## Y2FeAl3 [R-3m]
r2SCAN results
4d orbital population per Y atom (occupied states): 2.2
Y 4d-band center vs. E_F (occupied states): -1.96 eV
3d orbital population per Fe atom (occupied states): 6.6
Fe 3d-band center vs. E_F (occupied states): -2.70 eV
3p orbital population per Al atom (occupied states): 2.4
Al 3p-band center vs. E_F (occupied states): -2.87 eV

## AuNpN [P4/nmm]
r2SCAN results
ħω_p: 2.24 eV
rms electron group velocity at E_F: 2.77 ×10⁵ m/s
product of resistivity and mean free path: 36.5 ×10⁻¹⁶ Ω m²
ħω_p,min: 0.85 eV
plasma frequency along the direction where it is highest: 2.67 eV
best-axis ρλ: 25.7 ×10⁻¹⁶ Ω m²